Calculated properties

| Compound | Case | Method | Remark | Mean initial-state O 1s binding-energy shift (relative to the same atoms without the defect) [eV] |
|---|---|---|---|---|
| amorphous ternary oxide containing indium and zinc in a mole ratio of 1 to 2 | 13 non-hydroxyl O atoms (those within 4 Å of the defect) at interstitial H (charge -1; as a hydroxyl; nearest metals Zn at 2.3 Å, In at 2.4 Å, Zn at 2.5 Å, Zn at 2.6 Å and In at 3.1 Å) | DFT (r2SCAN) | not checked against measurements; a learned potential made the glass; it may ionize in a larger cell; metals trap two of the electrons, and in HSE06 such forms are almost never as stable as charge +1; includes a lasting rearrangement of the glass; without the cell's charged background, about 0.2 eV higher per unit of positive charge | 0.01 |